hydroxylated α-cristobalite SiO2(101) (single silanols, 4.9 OH/nm²), Cl atom (bonded to In; accepting an H bond from O; one of 3 alike) of intact adsorbed InCl3, 0.61 nm⁻² coverage; r2SCAN+rVV10; bond length Cl-In: 2.35 Å; hydrogen-bond length from H to its acceptor (accepted from O): 2.25 Å; height above the adsorbate-free surface's top heavy atom: 2.3 Å
H-terminated Si(100)-(2×1) (one H per dimer atom), Cl atom (in Cl3In; bonded to In, and to Si of the surface) of reacted InCl3 (inserted into a surface Si-Si bond), 0.85 nm⁻² coverage; r2SCAN+rVV10 (remark: other products may be lower); bond length Cl-In: 2.73 Å; bond length Cl-Si (to the surface): 2.12 Å; height above the adsorbate-free surface's top heavy atom: 2.0 Å
gaseous chlorodimethylindium (InMe2Cl), Cl atom (bonded to In), in the isolated-molecule limit; r2SCAN+rVV10; bond length Cl-In: 2.38 Å
bare InP(110), Cl atom (bonded to In of the surface) of reacted HCl (split into Cl (on In) and H (on P)), coverage 0.68 per nm²; r2SCAN+rVV10 (remark: other products may be lower); bond length Cl-In (to the surface): 2.42 Å; height above the adsorbate-free surface's top heavy atom: 1.4 Å